A nanosheet of monoclinic ordered HfSSe0.5Te0.5 in No. 6 (2L) was studied in DFT-LDA (remark: doubtful), where its work function equals 5.4 eV.
Within r²SCAN+rVV10, luzonite AsCu3S4 (remark: doubtful: the average over energy may be far from the value at the Fermi level itself, and can even change the other way) is found to have a density of states within about 0.4 eV of the Fermi level of 0.175 states/eV per atom.
orthorhombic Ca5SrZn6 in No. 65 was studied in GGA-PBEsol, where its lowest optical phonon at the zone centre (negative if imaginary) equals 43.38 cm⁻¹.
wolframite-type gallium tantalate in No. 13 was studied in GGA-PBEsol, where its shear modulus (Hill average) equals 89.14 GPa, its Young's modulus (Hill average) equals 234.6 GPa and its Poisson's ratio (Hill average) equals 0.316.
Within MS-PBEl, triclinic Pb6S3Se4Sn in No. 1 is found to have a calculated widest gap near the Fermi level of 0.201 eV and a calculated gap between filled and empty levels of 0.201 eV.
hexagonal AsAuCa in No. 186 was studied in PET-OMAD-S (machine-learned potential), where its bulk modulus equals 63 GPa.
CsZnAs in P-6m2 was studied in r²SCAN (remark: doubtful), where its hole mass (harmonic mean over directions) equals 0.183 m_e.
SrPd2As3P in Imm2 was studied in GGA-PBEsol, where its volume equals 22 Å³/atom.
Within r²SCAN, a neutral Hf self-interstitial (Hf_i) in triclinic C3Hf2Ta2 in No. 2 (relative to the pure elements, supercell of 35 atoms) is found to have a formation energy of 8.1 eV.
A (11-20) slab of hexagonal GaN2NiTi4 in No. 187 (4.4 Å thick film) was studied in DFT-LDA (remark: doubtful: it includes the strain energy of another functional's geometry), where its surface energy equals 2.5 J/m2.
monoclinic ordered Mg0.5Cd0.5HfTiO5 in No. 8 was studied in WC (remark: doubtful: it includes the strain energy of another functional's geometry), where its formation energy equals -3.1 eV/atom.
Within r²SCAN, a (100) slab of tetragonal Mg3MnO4 in No. 139 (10.6 Å thick film) (remark: not the ground state) is found to have a largest spin moment on one atom of 4.338 μB.